{"formula": "CsNa₃I₄", "sg": "Cmmm", "xc": "r2SCAN shifted to the HSE06 gap + SOC", "refractive index at 589 nm for light polarized along a": 1.87, "RI at 589 nm (along b)": 1.86, "refractive index nc at 589 nm": 1.85}
{"formula": "CuPCl", "sg": "R-3m", "xc": "r2SCAN+rVV10 shifted to the HSE06 gap", "ordinary index no at 589 nm (E ⊥ c)": 2.63, "refractive index nc at 589 nm": 3.17}
{"formula": "GdTbCu₂O₂Te₂", "sg": "P4mm", "xc": "r2SCAN shifted to the HSE06 gap", "ordinary index no at 589 nm (E ⊥ c)": 3.11, "refractive index nc at 589 nm": 3.03}
{"formula": "AgIrF₇", "sg": "Pnma", "xc": "r2SCAN shifted to the HSE06 gap", "refractive index at 589 nm for light polarized along a": 6.03, "RI at 589 nm (along b)": 1.70, "refractive index nc at 589 nm": 1.17}
{"formula": "CsSm₂CuS₄", "sg": "Cmcm", "xc": "r2SCAN+rVV10 shifted to the HSE06 gap", "refractive index at 589 nm for light polarized along a": 2.58, "RI at 589 nm (along b)": 2.45, "refractive index nc at 589 nm": 2.65}
{"formula": "FrZnF₄", "sg": "I4/mcm", "xc": "r2SCAN shifted to the HSE06 gap", "ordinary index no at 589 nm (E ⊥ c)": 3.79, "refractive index nc at 589 nm": 4.00}
{"formula": "CaP", "sg": "P-6m2", "xc": "r2SCAN shifted to the HSE06 gap", "ordinary index no at 589 nm (E ⊥ c)": 2.80, "refractive index nc at 589 nm": 4.56}
{"formula": "Sr₂CrHfO₆", "sg": "I4/m", "xc": "r2SCAN+U shifted to the HSE06 gap", "ordinary index no at 589 nm (E ⊥ c)": 2.34, "refractive index nc at 589 nm": 2.10}